Computed values

cubic V (Im-3m), Mo substitutional, sublattice concentration 1/32 by PET-OMat-S (machine-learned potential) -> substitution energy E_sub -0.3 eV
trigonal PdTeSe (P3m1), substitutional I on the Se site, sublattice concentration 1/9 by PET-MAD-S 1.6 (machine-learned potential) -> substitution energy E_sub 0.3 eV